DFT results

With r²SCAN+rVV10, we obtain for monoclinic rubidium thallium cadmium selenide RbTlCdSe2 [C2/m] a Rb 4p orbital occupancy per atom of 6.0, a mean energy of the filled rubidium 4p states measured from the valence band edge of -10.93 eV, a Tl 6s orbital occupancy per atom of 1.8, a mean energy of the filled thallium 6s states measured from the valence band edge of -4.76 eV, a Tl 6p orbital occupancy per atom of 1.2 and a Cd 4d orbital occupancy per atom of 10. Calculations on tetragonal Mg2Ni intermetallic [I4/mcm] with r2SCAN yield a Ni 3d orbital occupancy per atom of 9.1 and a barycentre of the filled part of the Ni 3d band referenced to the Fermi energy of -1.56 eV. Calculations on monoclinic Na3CeSb2Te6 [C2/m] with r²SCAN+rVV10 yield a Ce 5d orbital occupancy per atom of 1.8, a Ce 4f orbital occupancy per atom of 1.2, a mean energy of the filled cerium 4f states measured from the valence band edge of -0.13 eV, a Sb 5s orbital occupancy per atom of 2.0, a mean energy of the filled antimony 5s states measured from the valence band edge of -8.85 eV and a Sb 5p orbital occupancy per atom of 2.6. Calculations on monoclinic Pt2GaSn intermetallic [P21/m] with r2SCAN yield a Sn 5s orbital occupancy per atom of 1.4, a barycentre of the filled part of the Sn 5s band referenced to the Fermi energy of -7.76 eV, a Sn 5p orbital occupancy per atom of 2.4 and a barycentre of the filled part of the Sn 5p band referenced to the Fermi energy of -3.99 eV.